DFT results

* Si(110) slab with the remaining surface sites capped by H atoms, reaction SiH2CH3* + H* → SiH2* + CH4(g) (elimination from an adsorbed fragment; the group's CH3 leaves with the other site's H) at two bonded surface atoms (Si-SiH2CH3 and Si-H), 1.25 nm² cell: HSE06-D3(BJ)//r2SCAN+rVV10 (remark: its k-points omit Γ, so the gap may be too wide; other bonds change too; the path's product lies well above the lowest) theoretical band gap of the thin slab after the reaction step (surface states included, any gas-phase product removed) 0.98 eV, energy of the slab's highest occupied state with respect to vacuum after reaction and desorption of any gaseous byproduct -4.89 eV, lowest unoccupied eigenvalue of the final-state slab (E_vac = 0, any gas-phase product removed) -3.91 eV
* α-cristobalite SiO2(101) with 4.9 single silanols per nm², reaction O-SiH2(NEt2)* + NH2 → O-SiH2(NEtCHMe)* + NH3 (hydrogen abstraction by a radical; following O-H* + SiH2(NEt2)2 → O-SiH2(NEt2)* + HNEt2; the grafted Si is bonded to one O of the surface), 1.63 nm² cell: HSE06-D3(BJ)//r2SCAN+rVV10 theoretical gap between the highest occupied and lowest unoccupied levels of the unreacted thin slab (surface states included) 6.03 eV, position of the slab's highest filled level on the vacuum scale prior to the reaction step -6.90 eV, vacuum-referenced LUMO level of the slab prior to the reaction -0.88 eV, theoretical E_gap (thin slab, incl. surface states, TS) 2.97 eV, theoretical band gap of the thin slab after the reaction step (surface states included, any gas-phase product removed) 3.09 eV, energy of the slab's highest occupied state with respect to vacuum after reaction and desorption of any gaseous byproduct -4.29 eV